formula & system & theory & remark & result \\
\hline
bare AlN(10-10) & etch step *NH2 + *NH → *N + NH3(g) (NH3 forming from NH2 and a neighbouring NH; once the site has reacted with 3 HBr), 0.93 nm² cell & r²SCAN+rVV10 & not checked against measurements; the initial surface may have a lower form & reaction energy E_rxn with the separated products as the final state 4.42 eV; reaction energy to the pre-desorption adsorbed state 2.83 eV \\
reaction MoH2Cp2* + H* → MoHCp2* + H2* on Si-terminated Mo5Si3(110) & - & RPBE//rev-vdW-DF2 & this method puts whole depositions too far uphill & surface reaction energy ΔE, each adsorbate in its own cell 0.07 eV \\
surface Al–N(CH3)2 bond scission, Al(N(CH3)2)3F* → Al(N(CH3)2)2F* + N(CH3)2*, on the Al-terminated (110) surface of D023 ZrAl3 & - & r²SCAN+rVV10//rev-vdW-DF2 & this method puts whole depositions too far uphill & surface reaction energy ΔE, each adsorbate in its own cell -1.33 eV \\
the reaction Si3H8* + F* → SiH3SiH2SiH2* + HF* on Si-terminated TaSi2(10-12) precovered with 15.7 F per nm² & 1.53 nm² cell & optB88-vdW//rev-vdW-DF2 & not checked against measurements; the surface itself rearranges; the layer rearranges into a lower form than its reference; an adsorbed state may be short-lived; it may split as it lands; the layer rearranges into a higher form than its reference, and a lower one may exist; the layer has a lower arrangement that the search missed; the search may have missed a lower arrangement of the layer; may include a further rebuilding of the surface & surface reaction energy ΔE, each adsorbate in its own cell 1.70 eV \\
reaction [CH3][N]1[SiH]2[N]([CH3])[C]12[CH3]* → cyclo[C(CH3)(NCH3)N(CH3)SiH]* on Co(0001) & - & RPBE//rev-vdW-DF2 & not checked against measurements & surface reaction energy ΔE, each adsorbate in its own cell 1.78 eV \\
the reaction SiH3CH3* → SiH2CH3* + H* on Si-terminated Mo3Si(110) precovered with 17.7 Si per nm² & 1.35 nm² cell & r²SCAN+rVV10//rev-vdW-DF2 & not checked against measurements; the surface itself rearranges; the layer rearranges into a lower form than its reference; the search may have missed a lower arrangement of the layer & surface reaction energy ΔE, each adsorbate in its own cell -0.81 eV \\
Na2Si2O5 (amorphous) & reaction Na-O + H2 → Na-H + H-O of one molecule with one Na-O bond, lowest-lying among such bonds considered & r²SCAN+rVV10 & this method missed its lab check on reaction energies; a learned potential made the glass; the search is unsure in glasses with a metal; the attacked bond doesn't fully break & reaction energy ΔE referenced to the isolated molecule and the bare glass, negative if favorable 0.52 eV \\
the reaction SiH3SiH2SiH2* → SiH2SiH2* + SiH3* on Si/Ti-terminated Ti5Si3(0001) & - & rev-vdW-DF2 & not checked against measurements; the program warned about an electronic state; an adsorbate has partly split & surface reaction energy ΔE, each adsorbate in its own cell -1.20 eV \\
H/Si(100)-(2×1) with H-Si-Si-H dimers & etch step F2(g) → F (on the site's neighbour Si) + F (on the site's neighbour Si), with the surface's Si-Si and As-Si parted (the first reaction of F2 near the Si-Si back bond of (*Si)2(*SiH)SiH; doped with As; As in place of a subsurface Si, two bonds from the site), periodic slab with a lateral area of 1.18 nm² & r²SCAN+rVV10 & not checked against measurements; a state is metallic, and so sensitive to the k-mesh; for very heavy doping, and the dopant's effect is uncertain by about 0.1 eV & relative energy of the product (separated reactants = 0) -7.09 eV \\
InGaZnO4 (amorphous) & reaction Zn-O + H2S → Zn-SH + H-O of one molecule with one Zn-O bond, lowest-lying among such bonds considered & rev-vdW-DF2 on r²SCAN+rVV10 geometries & the same calculation in r2SCAN+rVV10 missed its lab check on reaction energies; a learned potential made the glass; the search is unsure in glasses with a metal; the attacked bond doesn't fully break & reaction energy ΔE referenced to the isolated molecule and the bare glass, negative if favorable -0.04 eV \\
H2O* dissociation to OH* + H* on Cl/Mo(321) with 7.2 Cl atoms/nm² & simulation cell of 1.11 nm² in the surface plane & rev-vdW-DF2 & not checked against measurements & surface reaction energy ΔE, each adsorbate in its own cell -1.32 eV \\
CCHCHC(a) → 2 CHC(a) over the Al/Ru-terminated RuAl(110) facet & - & optB88-vdW//rev-vdW-DF2 & not checked against measurements & surface reaction energy ΔE, each adsorbate in its own cell 0.37 eV \\
elementary step SiH2I2* → SiHI2* + H* on the Si-precovered (15.8 per nm²) Si-terminated PtSi(011) surface, axes b < a < c & simulation cell of 1.58 nm² in the surface plane & RPBE//rev-vdW-DF2 & not checked against measurements; the surface itself rearranges; the layer rearranges into a lower form than its reference; an adsorbed state may be short-lived; the search may have missed a lower arrangement of the layer & surface reaction energy ΔE, each adsorbate in its own cell -1.10 eV \\
a-Si2N2O (1.7 NH2 nm⁻², 3.4 OH nm⁻², 3.4 NH nm⁻²) & etch step (*NH)2(*O)SiF + H2O(g) → (*NH)2SiF(OH) + *OH (H2O breaking the Si-O back bond), Si–F = 1.59 Å, Si–O = 1.64 Å and Si–N = 1.69/1.71 Å at the reacting Si before scission of its 1.64 Å bond, 1.18 nm² supercell & rev-vdW-DF2//r²SCAN+rVV10 & not checked against measurements; its edge-sharing tetrahedra may be unusually reactive; one patch of a glass that a learned potential made; one site of one small amorphous model; the surface is metastable, as it has a lower form & relative energy of the product (separated reactants = 0) -0.52 eV \\
*CH3N(CH3)CH2CH2N → *CH3N(CH2)CH2CH2N + *H on the Co/Si-terminated CoSi2(110) facet & - & RPBE//rev-vdW-DF2 & not checked against measurements & surface reaction energy ΔE, each adsorbate in its own cell 0.35 eV \\
reaction AlCpCl* → AlCl* + (Cp)* on Al-terminated Ni2Al3(10-11) & - & r²SCAN+rVV10//rev-vdW-DF2 & this method puts whole depositions too far uphill & surface reaction energy ΔE, each adsorbate in its own cell -0.62 eV \\
hydroxylated α-cristobalite SiO2(101) (single silanols, 4.9 OH/nm²) & reaction O-GaEt(OH)* + H2O → O-Ga(OH)2* + C2H6 (co-reactant's ligand exchange; following O-H* + GaEt3 → O-GaEt2* + C2H6 and then O-GaEt2* + H2O → O-GaEt(OH)* + C2H6; the grafted Ga is bonded to one O and one OH of the surface), periodic cell with a 1.63 nm² cross section & HSE06-D3(BJ)//r²SCAN+rVV10 with a ωB97M-V cluster correction & not checked against measurements & energy of reaction ΔEr (reactants and products both separated) -0.01 eV; reaction energy ΔEr before product desorption, referenced to the separated reactants -0.32 eV; desorption energy of the gas-phase product 0.31 eV \\
monoclinic HfO2(-111) with hydroxyl coverages of 2.3 OH/nm² (terminal) and 2.3 OH/nm² (bridging) & reaction O-H* + O-Zr(OH)3* → (O)2Zr(OH)2* + H2O (condensation; following O-H* + ZrCl4 → O-ZrCl3* + HCl and then O-ZrCl3* + H2O → O-ZrCl2(OH)* + HCl and then O-ZrCl2(OH)* + H2O → O-ZrCl(OH)2* + HCl and then O-ZrCl(OH)2* + H2O → O-Zr(OH)3* + HCl; the grafted Zr is bonded to two O and one OH of the surface), 1.31 nm² slab cell & HSE06-D3(BJ)//r²SCAN+rVV10 & not checked against measurements & energy change of reaction, final state = separated products 2.06 eV; reaction energy to the separated products at the best site found 1.81 eV; pre-desorption reaction energy (to adsorbed products) 0.84 eV; desorption energy of the gaseous product 1.22 eV \\
reaction Mo(C6H6)* → Mo* + C6H6* on Mo/Si-terminated tetragonal MoSi2(110) & - & optB88-vdW//rev-vdW-DF2 & this method puts whole depositions too far uphill & surface reaction energy ΔE, each adsorbate in its own cell 1.56 eV \\
clean IrO2(110) surface & etch step *OH + *OH → *O + H2O(g) (H2O forming from OH and a neighbouring OH; once the site has reacted with 2 HCl), lateral cell area of 1.20 nm² & RPBE//r²SCAN+rVV10 & not checked against measurements; other bonds change too; the initial surface may have a lower form & reaction energy to the separated products, at the best site found 1.77 eV \\
the reaction cyclo[CCCHCHCHCH]* + O* → cyclo[CCCCHCHCH]* + OH* on Rh(100) & - & r²SCAN+rVV10//rev-vdW-DF2 & not checked against measurements & surface reaction energy ΔE, each adsorbate in its own cell 1.20 eV \\
a-SiO2 with OH:Si = 1:6 (Si36O75H6 cell) & reaction Si-O + HBr → Si-Br + H-O of one molecule with one Si-O bond, one representative site, d(Si–O) = 1.61 Å, ∠Si–O–Si = 156°, attacked Si bound to 4 O, leaving O to 2 Si & PBE0-D3(BJ) on r²SCAN+rVV10 geometries & the same calculation in r2SCAN+rVV10 missed its lab check on reaction energies; the glass is a bond-switching model & reaction energy ΔE referenced to the isolated molecule and the bare glass, negative if favorable 1.00 eV \\
H-covered Ge(001)-2×1 & reaction Cl(g) + H* → HCl(g) (abstraction by a radical) at a surface Sn atom next to Ge, 2.56 nm² cell & rev-vdW-DF2//r²SCAN+rVV10 & not checked against measurements & E_rxn (separated products vs. separated reactants) -1.88 eV; energy of the adsorbed products relative to the separated reactants, before desorption -2.05 eV; desorption energy of the gaseous product 0.17 eV \\
reaction HfCp2Cl2* → HfCp2Cl* + Cl* on Si-terminated HfSi(210) (axes b < c < a) & - & optB88-vdW//rev-vdW-DF2 & this method puts whole depositions too far uphill & surface reaction energy ΔE, each adsorbate in its own cell 0.14 eV \\